First-principles data

## W3Se2Te4 (P-6m2, #187), -2.4% axial strain in the [0001] direction
DFT (LDA) results
energy relative to the unstrained structure: 2.305 meV per atom
stress along the uniaxial loading direction (positive for tension): -1.269 GPa

## Cu2CdSiSe4 (Pmn2_1, #31), +2% uniaxial deformation along [100], cell otherwise fixed
DFT-PBEsol results
energy relative to the unstrained structure: 2.788 meV per atom
stress along the uniaxial loading direction (positive for tension): 2.018 GPa

## CdBeSSe (Pmn2_1, #31), under biaxial strain of +0.8% in the (001) plane
SevenNet-0 (machine-learned potential) results
energy relative to the unstrained structure: 0.929 meV per atom
mean in-plane normal stress in the tension-positive convention: 0.859 GPa

## MgZn2O3 (I-4m2, #119), +2% (001) biaxial strain, out-of-plane dimension fixed
DFT-PBEsol results
energy relative to the unstrained structure: 6.838 meV per atom
mean in-plane normal stress in the tension-positive convention: 5.371 GPa

## SiSn (Pmma, #51), +3.6% (001) biaxial strain, out-of-plane dimension fixed
GFN1-xTB (tight binding) results
energy relative to the unstrained structure: 30.02 meV per atom
mean in-plane normal stress in the tension-positive convention: 4.493 GPa

## CuAu-I ordered InGaAs2, +1% axial strain in the [001] direction
MS2 results
energy relative to the unstrained structure: 0.641 meV per atom
stress along the uniaxial loading direction (positive for tension): 0.803 GPa

## MgSnBr6 (R-3), +3% biaxial strain in the (0001) plane, other dimensions held
DFT (LDA) results
energy relative to the unstrained structure: 7.745 meV per atom
mean in-plane normal stress in the tension-positive convention: 1.501 GPa

## NaAg4Br5 (I4/mmm), +1.6% biaxial strain in the (001) plane, other dimensions held
DFT (r2SCAN) results
energy relative to the unstrained structure: 3.237 meV per atom
mean in-plane normal stress in the tension-positive convention: 1.252 GPa

## rhombohedral Al4C3 (R-3m), +5.4% shear strain between [0001] and [11-20]
MACE-MPA-0+D3(BJ) (machine-learned potential) results
energy relative to the unstrained structure: 9.578 meV per atom
shearing stress: 4.971 GPa

## BaSrCa2P2O (I4mm), +1% uniaxial strain along [001], other dimensions held
DFT (LDA) results
energy relative to the unstrained structure: 0.654 meV per atom
stress along the uniaxial loading direction (positive for tension): 0.997 GPa

## Al2BAs3 (I-4m2, #119), +1.5% (001) biaxial strain, out-of-plane dimension fixed
PET-OMAD-S+D3(BJ) (machine-learned potential) results
energy relative to the unstrained structure: 4.826 meV per atom
mean in-plane normal stress in the tension-positive convention: 2.604 GPa

## trigonal LiNbO3, under biaxial strain of +1% in the (11-20) plane
DFT-PBEsol results
energy relative to the unstrained structure: 1.557 meV per atom
mean in-plane normal stress in the tension-positive convention: 2.335 GPa

## BaAu2GaGe (I-4m2, #119), under biaxial strain of -1.5% in the (110) plane
SevenNet-0 (machine-learned potential) results
energy relative to the unstrained structure: 2.011 meV per atom
mean in-plane normal stress in the tension-positive convention: -0.896 GPa

## InAlPSb (R3m, #160), +2.4% uniaxial deformation along [1-100], cell otherwise fixed
DFT (r2SCAN) results
energy relative to the unstrained structure: 4.862 meV per atom
stress along the uniaxial loading direction (positive for tension): 2.346 GPa

## NbIrCo2 (P4/mmm, #123), under biaxial strain of -1.6% in the (110) plane
PET-OMat-S (machine-learned potential) results
energy relative to the unstrained structure: 11.21 meV per atom
mean in-plane normal stress in the tension-positive convention: -8.666 GPa

## CsCl-type RuAl, under biaxial strain of -1% in the (110) plane
PET-MAD-S 1.6 (machine-learned potential) results
energy relative to the unstrained structure: 3.336 meV per atom
mean in-plane normal stress in the tension-positive convention: -4.149 GPa